DFT results

- crystalline silicon (Fd-3m) with 7.7×10²⁰ cm⁻³ of beryllium impurities occupying 1.56% of the lattice sites, neutral dopants in a periodic supercell, undoped r2SCAN lattice parameters: r2SCAN (remark: not checked against measurements) theoretical change in the band gap from the dopants' lattice strain alone -0.009 eV